Calculations on CsRbO2 (cesium rubidium oxide) in C222_1 (C2-ordered, unlike-pair fraction 75%) with LDA yield an E − E(C2/c ordering) of 2.160 meV atom⁻¹.

With HSE06, we obtain for Pb3SSe2 in C2/m (Immm configuration) an E − E(C2/c ordering) of 0.148 meV atom⁻¹.

With r2SCAN+D3(BJ), we obtain for LuInCl6 (lutetium indium chloride) in C2 an E − E(C2/c ordering) of 6.599 meV atom⁻¹.